optB86b-vdW run on HgSb₂O₆ (#162) finished: enthalpy of formation = -1.22 eV atom⁻¹
r2SCAN run on ZnCuS₂ (#115) finished: enthalpy of formation = -0.60 eV atom⁻¹
r2SCAN+U run on Cr₂K₂O₇ (#15) finished: enthalpy of formation = -1.94 eV atom⁻¹; vs experimental value: Cr2K2O7 (P-1): formation enthalpy = -2061.5 kJ/mol (298.15 K)
r2SCAN run on ScInP₂O₈ (#119) finished: enthalpy of formation = -2.69 eV atom⁻¹
r2SCAN run on ZnS₂O₆F₂ (#148) finished: enthalpy of formation = -1.65 eV atom⁻¹
r2SCAN run on CaRh3B2 (P6/mmm) finished: enthalpy of formation = -0.69 eV atom⁻¹
r2SCAN run on BiScO3 (R-3) finished: enthalpy of formation = -2.50 eV atom⁻¹
r2SCAN+rVV10 run on BaNH (#129) finished: enthalpy of formation = -0.76 eV atom⁻¹; vs experimental value: BaNH (Fm-3m): formation enthalpy = -225 kJ/mol (298 K)
r2SCAN+rVV10 run on MgBaSi (#129) finished: enthalpy of formation = -0.49 eV atom⁻¹
r2SCAN run on SnGa₄Ir₄ (#99), NM calculation finished: enthalpy of formation = -0.35 eV atom⁻¹
r2SCAN run on CsScMo2O8 (P-3m1) finished: enthalpy of formation = -2.59 eV atom⁻¹
LDA run on Ga₄Cu₆S₉ (#8) finished: enthalpy of formation = -0.54 eV atom⁻¹
r2SCAN run on Sn₂RhNd (#63) finished: enthalpy of formation = -0.79 eV atom⁻¹
r2SCANh run on Er4Cu(C2O4)2(HPO3)4(OH)·7H2O (P1) finished: enthalpy of formation = -1.80 eV atom⁻¹
r2SCAN+D4 run on YTeBr (#59) finished: enthalpy of formation = -1.88 eV atom⁻¹
PBEsol run on RuThGe₂ (#62) finished: enthalpy of formation = -0.70 eV atom⁻¹